Simulation summary

Calculations on (1-ethyl-1,4-cyclohexadiene)(ethylbenzene)ruthenium adsorbed on a full inhibitor layer of (dimethylamino)trimethylsilane (bound by SiMe3(NMe2) + H* → SiC3H9* + C2H7N; 2.8 per nm²), less one molecule per cell, on a-SiO2 with a surface OH coverage of 4.1 per nm² (supercell area of 1.45 nm²) with transition-state theory on HSE06-D3(BJ)//r2SCAN+rVV10 (remark: not checked against measurements; one patch of a glass that a learned potential made; the slab has a lower form; with estimated vibrations) yield a Arrhenius activation energy of molecular desorption (250 °C) of 0.83 eV, a log10 of the rate constant of molecular desorption in s⁻¹ (150 °C) of 9.2, a log10 of the rate constant of molecular desorption in s⁻¹ (250 °C) of 11.1 and a log10 of the rate constant of molecular desorption in s⁻¹ (350 °C) of 12.4.
Calculations on the gas-phase dissociative ionization e⁻ + TaCl4(OEt) → TaCl3(OEt) + Cl⁺ + 2 e⁻ with ωB97M-V//ωB97X-D3(BJ) (remark: not checked against measurements) yield a thermochemical threshold energy at 0 K of 16.81 eV.
Calculations on LaPt5 [P6/mmm] (structure optimized with r2SCAN) with HSE06 + Boltzmann transport with a constant mean free path (remark: not checked against measurements) yield a transverse orbital magnetoresistance Δρ/ρ (averaged over three axes, with field times mean free path at 100 T nm) of 3.5 %, a transverse orbital magnetoresistance Δρ/ρ (averaged over three axes, with field times mean free path at 1000 T nm) of 69 %, a longitudinal orbital magnetoresistance Δρ/ρ (averaged over three axes, with field times mean free path at 100 T nm) of 1.9 % and a longitudinal orbital magnetoresistance Δρ/ρ (averaged over three axes, with field times mean free path at 1000 T nm) of 24 %.
Calculations on the transition state of the gas-phase addition MoOCl3 + BH3 → MoH(BH2O)Cl3 (doublet path, step 2 of 2) with ωB97X-D3(BJ) yield a B-H distance (bond that the reaction breaks) of 2.30 Å, a B-H Mayer bond order (bond that the reaction breaks) of 0.09, a Mo-H distance (bond that the reaction forms) of 1.68 Å, a Mo-H Mayer bond order (bond that the reaction forms) of 0.83, a B-O distance (bond that the reaction forms) of 1.41 Å and a B-O Mayer bond order (bond that the reaction forms) of 0.97.
Calculations on a shorted capacitor of polar (Pca21) HfO2 (001) between Co-ended CoSi2(001) electrodes (8 cation planes thick, fluorite-type CoSi2 strained to fit the film, abrupt single-domain model, polarization counted from cubic fluorite) with PBEsol in Quantum ESPRESSO on r2SCAN+rVV10 geometries (remark: the same calculation in HSE06 missed its lab check; the electrode is strained by up to 5.6%) yield an electron barrier (interface that the polarization points away from) of 1.72 eV, an electron barrier (interface that the polarization points toward) of 2.87 eV, a hole barrier (interface that the polarization points away from) of 2.76 eV and a hole barrier (interface that the polarization points toward) of 1.61 eV.
Calculations on the P-4m2 phase of Si3Ge in which bismuth substitutes for 4.17% of the silicon atoms (1.5×10²¹ dopants per cm³) (ordered alloy, periodic array of neutral dopants, site beside 2 Si and 2 Ge, at the undoped r2SCAN lattice, site symmetry mm2, no spin-orbit coupling) with r2SCAN (remark: not checked against measurements) yield a calculated band gap of the undoped host of 0.553 eV.
With r2SCAN + transition-state theory with r2SCAN vibrations, we obtain for TaSi2 [P6_222] (stoichiometric composition) (remark: this method missed its lab check on diffusion in compounds; a lower path may exist) a Arrhenius activation energy at 300 °C of the net-transport (not tracer) diffusivity of Si (in the basal plane) of 2.50 eV, a log10 of the net-transport (not tracer) diffusivity of Si in cm²/s at 100 °C (in the basal plane) of -35.6, a log10 of the net-transport (not tracer) diffusivity of Si in cm²/s at 300 °C (in the basal plane) of -23.9, a log10 of the net-transport (not tracer) diffusivity of Si in cm²/s at 400 °C (in the basal plane) of -20.6, a prefactor of the net-transport (not tracer) diffusivity of Si (in the basal plane) of 0.01 cm²/s and an activation volume of the net-transport (not tracer) diffusivity of Si (in the basal plane) of 0.99 atomic volumes.
With r2SCAN, we obtain for a vacant surface lattice site on (331)-oriented fcc Ir (ideal, unreconstructed surface) (remark: not checked against measurements) a formation energy (against the bulk) of 0.79 eV.
Calculations on the elementary step Al(CH3)3Cl* + * → Al(CH3)2Cl* + CH3* on Ru(0001) with harmonic transition-state theory on RPBE//rev-vdW-DF2 (remark: the path may not begin at the reactant's pose; only an estimate, as no saddle converged; further bonds break past the saddle) yield a log10 of the backward rate constant in s⁻¹ (300 °C, per site at unit coverages) of 4.4.
Calculations on gaseous NbMe (name: methylniobium) with ωB97M-V//ωB97X-D3(BJ) yield a change in the cation's energy on relaxing from the neutral's geometry of -0.05 eV.
Calculations on TeCl(NCO)⁻(g) → Te(NCO)(g) + Cl⁻(g) with ωB97M-V//ωB97X-D3(BJ) (remark: not checked against measurements) yield a dissociation energy at 0 K of 1.60 eV.
With scalar-relativistic r2SCAN, we obtain for the Ti + Ta system (two neutral atoms in free space) (lowest state found, head-on (180° c.m. scattering), c.m. energies) (remark: not checked against measurements; r2SCAN's free Ti atom has a configuration that isn't the lowest in CCSD(T); lacks spin-orbit coupling, which matters here) a distance of closest approach (at 1 eV) of 1.639 Å, a distance of closest approach (at 3 eV) of 1.577 Å, a distance of closest approach (at 10 eV) of 1.452 Å, a distance of closest approach (at 30 eV) of 1.277 Å and a distance of closest approach (at 100 eV) of 1.048 Å.